[r2SCAN] VNi2Pt [#139]: Ni quadrupolar coupling magnitude = 0.222 MHz, max. NQR freq. (Ni) = 0.111 MHz
[r²SCAN+U] PaNbMoO6 [#163]: Mo quadrupolar coupling magnitude = 1.92 MHz, max. NQR freq. (Mo) = 0.544 MHz, V_zz at the O nucleus = 4.61 ×10²¹ V/m², EFG asymmetry (O) = 0.72, O quadrupolar coupling magnitude = 2.85 MHz, max. NQR freq. (O) = 0.790 MHz
[r2SCAN] LaNi4ZnGa2 [#166]: Zn quadrupolar coupling magnitude = 0.774 MHz, max. NQR freq. (Zn) = 0.232 MHz, V_zz at the Ga nucleus = 5.80 ×10²¹ V/m², EFG asymmetry (Ga) = 0.00, Ga quadrupolar coupling magnitude = 24.0 MHz, max. NQR freq. (Ga) = 12.0 MHz
[r²SCAN+rVV10] MoO2Cl2 [#25]: Cl quadrupolar coupling magnitude = 23.5 MHz, max. NQR freq. (Cl) = 11.9 MHz